Computed values

crystal  symmetry  system  functional  remark  ΔEf [eV]
SiGe7  Pmm2  neutral Ge interstitial, 32-atom cell, Si-rich  DFT-PBE  doubtful  3.40
monoclinic Mo4S7Se  Cm  neutral selenium-on-sulfur antisite defect (site 2 of 7), vs. pure elements, 24 atoms/cell  MACE-MPA-0+D3(BJ) (machine-learned potential)  -  0.47
orthorhombic HfO8Ti3  Immm  neutral oxygen vacancy defect (site 1 of 3), vs. pure elements, 36 atoms/cell  MACE-MPA-0+D3(BJ) (machine-learned potential)  -  4.98
monoclinic N8Nb4Ta3V  Cm  neutral vanadium-on-niobium antisite defect (site 4 of 4), vs. pure elements, 32 atoms/cell  SevenNet-0 (machine-learned potential)  -  0.40
tetragonal O8TiZr3  I-42m  neutral titanium interstitial, vs. pure elements, 24 atoms/cell  DFT-PBEsol  -  0.87
KFe2As2  I4/mmm  neutral Fe vacancy, 25-atom cell, from the pure elements  DFT-PBEsol  -  0.96
triclinic BiSb3Se2Te4  P1  neutral bismuth-on-antimony antisite defect (site 2 of 3), vs. pure elements, 30 atoms/cell  DFT (LDA)  -  -0.20
monoclinic O10SbTa3  Pm  neutral oxygen interstitial, vs. pure elements, 28 atoms/cell  DFT-PBEsol  -  0.96
monoclinic La3LuO6  Cm  neutral lutetium interstitial, vs. pure elements, 30 atoms/cell  DFT (LDA)  -  3.78
hexagonal HgS2Zn  P63mc  neutral sulfur vacancy defect (next to 1 Hg and 3 Zn), vs. pure elements, 32 atoms/cell  SevenNet-0 (machine-learned potential)  -  2.04
defect chalcopyrite zinc aluminum selenide  -  neutral zinc vacancy defect, vs. pure elements, 35 atoms/cell  PET-OMat-S (machine-learned potential)  -  3.23
cubic PdSbSe  P213  neutral interstitial nitrogen, vs. pure elements, 24 atoms/cell  DFT-r2SCAN  doubtful: it includes the strain energy of another functional's geometry  3.10
trigonal AlCHfTa  P-3m1  neutral tantalum-on-aluminum antisite defect, vs. pure elements, 32 atoms/cell  DFT-r2SCAN  doubtful  1.47
trigonal C3GeSi2  P3m1  neutral carbon vacancy defect (next to 3 Ge and 1 Si), vs. pure elements, 24 atoms/cell  r2SCAN+D3(BJ)  doubtful: it includes the strain energy of another functional's geometry  3.07
rhombohedral GeMg2O6Si  R3  neutral magnesium vacancy defect (site 1 of 2), vs. pure elements, 40 atoms/cell  MACE-MPA-0+D3(BJ) (machine-learned potential)  -  7.60
AlCTi2 MAX phase  P63/mmc  neutral carbon vacancy defect, vs. pure elements, 32 atoms/cell  SevenNet-l3i5 (machine-learned potential)  -  2.67
trigonal Ge6SiSn5  P31m  neutral tin vacancy defect (site 1 of 2), vs. pure elements, 36 atoms/cell  DFT-r2SCAN  doubtful  2.65
elpasolite Cs2KScCl6  Fm-3m  neutral K-on-Cs antisite, 30-atom cell, from the pure elements  AM05  doubtful: it includes the strain energy of another functional's geometry  0.47
tetragonal Hf3O8Zr  I-42m  neutral hafnium-on-zirconium antisite defect, vs. pure elements, 48 atoms/cell  DFT-PBEsol  doubtful: it includes the strain energy of another functional's geometry  -0.28
tetragonal SrTiO3  I4/mcm  neutral Sr vacancy, 40-atom cell, from the pure elements  revTPSS  doubtful: it includes the strain energy of another functional's geometry  8.86
filled skutterudite EuP12Ru4  -  neutral ruthenium-on-phosphorus antisite defect, vs. pure elements, 34 atoms/cell  PET-OMat-S (machine-learned potential)  -  2.43
trigonal CGe7  P3m1  neutral germanium vacancy defect (site 7 of 7), C-rich limit, 32-atom supercell  DFT-PBEsol  doubtful  1.97
rhombohedral nickel monoxide  R-3m  neutral oxygen vacancy defect, Ni-rich limit, 28-atom supercell  DFT-r2SCAN  doubtful: it includes the strain energy of another functional's geometry  1.40
hexagonal MoS2Se2V  P-6m2  neutral selenium vacancy defect, vs. pure elements, 24 atoms/cell  PET-OMat-S (machine-learned potential)  doubtful: it includes the strain energy of another functional's geometry  1.55